Calculated properties

monoclinic ordered La3As1.5P0.5 (Cm), +0.5% strain applied along the [100] axis by r2SCAN → volume 34 A^3/atom
AgInSnTeSe3 (P1) by SCAN (remark: doubtful: it includes the strain energy of another functional's geometry) → formation energy referenced to the I-4 phases of AgInSnTe4 and AgInSnSe4 4.790 meV atom⁻¹
triclinic SrBaB2Se5 (P1) by r2SCAN+D4 (remark: doubtful) → effective mass of electrons 1.54 mₑ
tetragonal GaK4Br5 (I4), (001) biaxial strain, ε = +2% by MN12-SX → calculated Eg^dir 4.237 eV
Ta2NiAl3 (R-3m) by LDA → volume 14 A^3/atom
trigonal Zr6CN5 (P-3m1) by HSE06 (remark: without LO-TO splitting) → highest phonon wavenumber at q = 0 (without LO–TO splitting) 605 cm^-1
hexagonal CdCaSi (P63/mmc) by r2SCAN → volume 24 A^3/atom
trigonal ReTi2 (P-3m1) by PBEsol+DMFT → largest persistent d-electron local moment in the paramagnet 0.122 μB, largest instantaneous d-shell magnetic moment 1.623 μB, quasi-particle mass in units of the bare band mass 1.126
PtTe2 (P-3m1), +2.25% shear strain between [1-100] and [11-20] by HSEsol → DOS near EF (about ±0.2 eV) 0.307 states/eV per atom, average vF 5.764 10⁵ m/s, total energy per atom referenced to zero strain 2.410 meV atom⁻¹, shear component of the stress tensor 1.411 GPa
tetragonal Mg2Cs2PSb (P4mm) by r2SCAN → volume 33 A^3/atom
MoPt2Ag (P4/mmm) by RPA@PBEsol (remark: doubtful: it includes the strain energy of another functional's geometry) → E_f -0.2 eV per atom
CsLiSnBr4Cl2 (C2), -2% biaxial strain in the (001) plane by SG4 → total energy per atom referenced to zero strain 2.069 meV atom⁻¹, ⟨σ∥⟩ (tension positive) -0.439 GPa
In5GaAs2Sb4 (C2), +1.5% biaxial strain in the (001) plane by SOGGA → minimum optical phonon frequency ω_min at the Γ point (imaginary modes negative) 38.86 cm^-1
tetragonal CuAuPt2 (P4mm) by PBEsol (remark: without LO-TO splitting) → highest phonon wavenumber at q = 0 (without LO–TO splitting) 222 cm^-1
MoAl4 (I4/m) by LDA → volume 15 A^3/atom
LN-type zinc metatitanate, (0001) biaxial strain, ε = -1.5% by HSE06 → calculated Eg^dir 4.590 eV; vs expt.: unstrained ZnTiO3 (R-3): band gap = 3.06 eV
orthorhombic Mo3Nb2Hf (Cmmm) by HSE06 → volume 17 A^3/atom
tetragonal ordered Mg0.8Cd0.2S (I-4m2) by r2SCAN (remark: without LO-TO splitting) → highest phonon wavenumber at q = 0 (without LO–TO splitting) 411 cm^-1
tetragonal CuCdLa2 (P4/mmm), lattice parameters set to La2AgCu values by r2SCAN (remark: without LO-TO splitting) → highest phonon wavenumber at q = 0 (without LO–TO splitting) 118 cm^-1
hexagonal MgLu2 (P63/mmc) by PBEsol (remark: without LO-TO splitting) → highest phonon wavenumber at q = 0 (without LO–TO splitting) 246 cm^-1
rhombohedral Zn2CdBeS4 (R3m), (0001) biaxial strain, ε = -3% by HSE06 → calculated Eg^dir 2.611 eV
tetragonal Al3CuPt4 (P4/mmm) by MACE-MPA-0 (machine-learned potential) → volume 14 A^3/atom
monoclinic ordered Ba0.5Ca0.5N2 (C2) by r2SCAN+D3(BJ) → DOS near EF (about ±0.2 eV) 0.463 states/eV per atom
Ge3C (P3m1) by r2SCAN → DOS near EF (about ±0.2 eV) 0.140 states/eV per atom, ρ × λ (directional average) 43.96 10⁻¹⁶ Ω m², basal-plane ρλ 36.60 10⁻¹⁶ Ω m², average vF 4.104 10⁵ m/s